DFT results

Crystal; System; Functional; Remark; log10 of the rate in s⁻¹ at which a free site reacts over the barrier with the gas at 1 Torr, 25 °C; log10 of the rate in s⁻¹ at which a free site reacts over the barrier with the gas at 1 Torr, 250 °C; log10 of the rate in s⁻¹ at which a free site reacts over the barrier with the gas at 1 Torr, 600 °C; log10 of the unimolecular rate constant in s⁻¹ at 25 °C, adsorbed state to transition state; log10 of the unimolecular rate constant in s⁻¹ at 250 °C, adsorbed state to transition state; log10 of the unimolecular rate constant in s⁻¹ at 600 °C, adsorbed state to transition state
Si(111) covered by 1 ML H (one per top Si atom); etch step (*Si)GeH2F + HF(g) → *SiH + GeH2F2(g) (HF breaking the last Ge-Si back bond), periodic surface cell, 1.15 nm² in area; transition-state theory on ωB97M-V//r²SCAN+rVV10; r2SCAN+rVV10 missed its lab check on barriers; -23.4; -12.2; -6.2; -19.8; -6.1; 1.1